Simulation summary

We ran r²SCAN+rVV10 on HPO3 [P21/c] and found that its me* is 0.57 m₀.